With HSE06, we obtain for cubic KNbO3 (+1% [001] uniaxial strain, lateral dimensions fixed) a calculated smallest direct gap of 3.524 eV, a median energy of the optical transitions of 7.155 eV, an energy relative to the unstrained cell of 1.453 meV/atom and a uniaxial stress, positive in tension of 4.127 GPa.